First-principles data

r2SCAN predicts that vacancy-assisted scandium migration in hafnium diboride [#191] (on the Hf sublattice, in a pair with one Hf vacancy) has a Q_Bader(Sc), lowest-energy state of 1.55 e, a magnetic moment of the scandium atom in the minimum-energy configuration of 0 μB, a ground-state relaxation volume of -2.9 Å3, a shortest Sc-B distance in the lowest-energy state of 2.50 Å and a shortest Sc-Hf distance in the lowest-energy state of 3.13 Å.
r2SCAN gives an O atom (bonded to 1 In and 2 Ga; 3.24 Å from the defect) at an O vacancy (charge 0; the missing O was bonded to 1 In and 2 Ga; nearest metals Ga at 1.7 Å, In at 1.8 Å, Ga at 2.4 Å, Ga at 3.4 Å and Ga at 3.4 Å) in a-InGaO (In:Ga = 1:2) (remark: not checked against measurements; a learned potential made the glass; it may ionize in a larger cell; with the core hole its sign may differ) an initial-state contribution to the O 1s binding energy shift from the average over O atoms in the defect-free film of 0.11 eV and an initial-state ΔBE(O 1s) vs. the same atom without the defect of 0.04 eV.